At the r2SCAN+rVV10 level, an O vacancy near the interface of orthorhombic HfO2(100) on amorphous SiO2 (1.8 Å into the orthorhombic HfO2 from interface 1, total charge 0, reaction: the O vacancy + H2 → 2 H on its cations) (remark: one path at one site in one model; an end point may not be fully relaxed; the path dips below its end; not checked against measurements) shows a reaction energy of -1.20 eV.

At the r2SCAN+rVV10 level, near-interfacial V_O in Si0.75Ge0.25(001)/SiO2/HfO2 (Si0.75Ge0.25 pseudomorphic to Si) (0.3 Å into the Si0.75Ge0.25 from interface 1, the upper (001) face of Si0.75Ge0.25 against SiO2, total charge 0, reaction: Si-Si + H2S → Si-SH + H-Si) (remark: one path at one site in one model; an end point may not be fully relaxed; the path dips below its end; not checked against measurements) shows a reaction energy of 1.47 eV.

According to r2SCAN meta-GGA, a Si dangling bond (backed by two C and one O) near the interface of SiO2 on 3C-SiC(001) (0.8 Å into the 3C-SiC from interface 1, total charge 0, reaction: Si• + H2O → Si-OH + H) (remark: one path at one site in one model; the bonds that change differ from those named; the products have a lower arrangement; not checked against measurements) has a reaction energy of 1.70 eV.